Simulation summary

rhombohedral Sc8CN3S3 [R-3m], neutral native N interstitial, 30-atom cell
functional: MS1
DOS within ~0.4 eV of EF: 0.268 states/eV per atom

cubic AlCuCoRu [F-43m], (110) slab, 8.2 Å film
functional: PBEsol
γ_surf: 2.1 J/m2

rhombohedral Bi [R-3m], As substituting for Bi, 1 in 32
functional: PBEsol
remark: doubtful
DOS within ~0.4 eV of EF: 0.244 states/eV per atom

orthorhombic ordered Sc0.25In0.25Al0.5N [Pmm2], substitutional Zn on the Al site (site 1 of 2), 1 in 8
functional: HSE06
remark: doubtful: it includes the strain energy of another functional's geometry
energy of substitution: 4.4 eV

trigonal CoTiSi [P31m], substitutional Re on the Si site (next to 6 Co and 3 Ti), 1 in 9
functional: vdW-DF2
energy of substitution: 1.9 eV

rhombohedral Al3Ga2InSbP5 [R3]
functional: PET-OMAD-S+D3(BJ) (machine-learned potential)
shear sound speed (polycrystalline): 3.065 km s⁻¹
Debye characteristic temperature from elastic data: 365.0 K

β-W-type InNb3, substitutional Zr on the Nb site, 1 in 24
functional: PBEsol
energy of substitution: -0.2 eV

trigonal Nb2TaCN2 [P3m1], substitutional Se on the C site (site 1 of 2), 1 in 8
functional: HISS
DOS within ~0.4 eV of EF: 0.229 states/eV per atom

orthorhombic InAuTe2 [Pccm], sheet, 4 layers
functional: HISS
ionisation energy: 6.1 eV

ThOHCl [R-3m], sheet, 3 layers
functional: r2SCAN
hole eff. mass (directional harmonic avg.): 3.047 mₑ

orthorhombic Hf3CP [Cmcm]
functional: PBEsol
E_form: -1.1 eV/atom

trigonal ordered Ge0.3125Si0.6875 [P3m1], neutral vacant Si site (site 7 of 11), 64-atom cell, Si-rich
functional: PET-OMAD-S (machine-learned potential)
remark: doubtful: the cell, or its vacuum, may be too small for this result
defect formation energy: 2.9 eV

tetragonal ordered Ga2SiTe0.5Se0.5 [I-4]
functional: MS-PBEl
electron effective mass m*: 0.18 mₑ

tetragonal Rh3Mn2Mg [P4/mmm], substitutional Sn on the Mg site, 1 in 4
functional: MACE-MPA-0 (machine-learned potential)
energy of substitution: -0.5 eV

monoclinic Mo2WS4Te2 [Cm]
functional: r²SCAN+D3(BJ)
E_form: -0.8 eV/atom

monoclinic Al4RhMg2Ge2 [C2/m], substitutional Sn on the Al site, 1 in 16
functional: MS-PBEl
DOS within ~0.4 eV of EF: 0.261 states/eV per atom

tetragonal PbCs2Cl2Br2 [I4/mmm], (001) slab, 8.9 Å film
functional: r²SCAN+SOC
ionisation energy: 5.2 eV

orthorhombic Pd2ZrSi2 [Cmc2_1], neutral vacant Si site (5-fold site), 30-atom cell
functional: r²SCAN+D3(BJ)-ATM
DOS within ~0.4 eV of EF: 0.438 states/eV per atom

tetragonal InLaO [P4/nmm]
functional: HISS+SOC
remark: doubtful
DOS within ~0.2 eV of EF: 0.334 states/eV per atom

trigonal TiCdTeO6 [P312]
functional: PBEsol
remark: without LO-TO splitting
highest phonon wavenumber at q = 0 (without LO–TO splitting): 661 1/cm

rhombohedral Nb3HfCa4N8 [R-3m], neutral vacant N site (next to 3 Ca and 3 Nb), 32-atom cell
functional: HISS
DOS within ~0.4 eV of EF: 0.241 states/eV per atom

monoclinic Co5FeMn2Hf4 [C2/m]
functional: HSE06
DOS within ~0.4 eV of EF: 0.371 states/eV per atom
spin polarisation in the vicinity of the Fermi level: 4.25 %
largest on-site spin moment: 3.240 μ_B

β-SrCN2 [R-3m], substitutional Ge on the N site, 1 in 16
functional: PET-OMat-S (machine-learned potential)
energy of substitution: 4.6 eV

orthorhombic LiNaTe [Pnma], (010) slab, 9.1 Å film
functional: TPSS
remark: doubtful: it includes the strain energy of another functional's geometry
γ_surf: 0.4 J/m2

monoclinic SnTiSe2Te2 [P2/m]
functional: r²SCAN-L
calculated energy gap: 0.0 eV

triclinic Nb3Ti5N8 [P-1], substitutional vanadium on the Nb site (site 1 of 2), 1 in 6
functional: r2SCAN
energy of substitution: -0.4 eV

orthorhombic Nb2HfSb [Cmcm], (001) slab, 3.6 Å film
functional: r2SCAN
workfunction: 3.6 eV

Hf2Sn2S7Se [Pm], Bi substituting for Sn (next to 4 S and 2 Se), 1 in 4
functional: SOGGA11
remark: doubtful: it includes the strain energy of another functional's geometry
energy of substitution: 1.1 eV

hexagonal IrRu9 [P-6m2]
functional: GFN1-xTB (tight binding)
bulk modulus: 212 GPa

rhombohedral Ta3ZrCa3N8 [R-3m], neutral vacant Ca site, 30-atom cell
functional: r2SCAN
DOS within ~0.4 eV of EF: 0.009 states/eV per atom

trigonal BiInAuNi3 [P3m1], substitutional Cd on the In site, 1 in 6
functional: PBEsol
DOS within ~0.4 eV of EF: 0.593 states/eV per atom

tetragonal InCuSe2 [I-42m]
functional: r2SCAN
electron effective mass m*: 0.26 mₑ
measured: InCuSe2 (I-42d): electron mass 0.09 m_e (n-type)